Relaxed structures from a DFT study of the reaction Ni(CH2CHCH2)(Cp)* + H* → Ni(CH2CHCH2)* + CpH* on Al/Ni-terminated NiAl(110) precovered with 10.7 H per nm²

They can include metastable forms and reference structures, such as a clean host or a free molecule. Learned potentials proposed many of the starting structures, and made any amorphous part.

A slab (Al32H10Ni32), relaxed in rev-vdW-DF2 with the first 32 atoms held:
74
Lattice="9.9787 0 0 -3.3262 9.408 0 0 0 27.5" pbc="T T F"
Ni 0 0 6
Al 2.495 0 6
Ni 4.989 0 6
Al 7.484 0 6
Al -0.832 2.352 6
Ni 1.663 2.352 6
Al 4.158 2.352 6
Ni 6.652 2.352 6
Ni -1.663 4.704 6
Al 0.832 4.704 6
Ni 3.326 4.704 6
Al 5.821 4.704 6
Al -2.495 7.056 6
Ni 0 7.056 6
Al 2.495 7.056 6
Ni 4.989 7.056 6
Al 0.832 1.176 8.037
Ni 3.326 1.176 8.037
Al 5.821 1.176 8.037
Ni 8.316 1.176 8.037
Ni 0 3.528 8.037
Al 2.495 3.528 8.037
Ni 4.989 3.528 8.037
Al 7.484 3.528 8.037
Al -0.832 5.88 8.037
Ni 1.663 5.88 8.037
Al 4.158 5.88 8.037
Ni 6.653 5.88 8.037
Ni -1.663 8.232 8.037
Al 0.832 8.232 8.037
Ni 3.326 8.232 8.037
Al 5.821 8.232 8.037
Ni 4.962 0.016 10.02
Al 9.141 2.336 10.027
Al 5.861 4.704 10.033
Al -0.861 9.36 10.029
Ni 6.603 9.379 10.029
Ni 1.659 2.333 10.071
Ni 6.646 2.345 10.072
Al 4.146 2.376 10.069
Ni -1.599 4.717 10.142
Al 0.877 4.686 10.127
Ni 3.338 4.742 10.142
Ni 0.051 7.025 10.078
Ni 5.06 7.026 10.063
Al -2.435 7.057 10.081
Al 2.542 7.089 10.068
Al 4.119 9.378 10.068
Ni 3.262 1.131 11.931
Al 0.814 1.087 12.037
Ni 8.261 1.155 12.007
Ni 5.035 3.602 12.046
Al 0.881 8.285 12.049
Al 5.73 1.239 12.128
Ni -0.015 3.32 12.125
Al 7.49 3.495 12.103
Ni 6.738 5.847 12.087
Al 4.234 5.907 12.11
Ni 1.77 6.044 12.132
Al 5.849 8.208 12.075
Al 2.509 3.486 12.188
Al -0.681 5.814 12.162
Ni -1.675 8.219 12.321
Ni 3.354 8.332 12.363
H 8.824 2.432 13.016
H 5.673 4.863 13.022
H -0.421 9.188 13.008
H -2.032 6.706 13.07
H 2.969 6.805 13.104
H 4.619 9.225 13.064
H 1.077 3.357 13.302
H 0.693 6.082 13.321
H -2.748 8.958 13.256
H 2.269 9.071 13.277
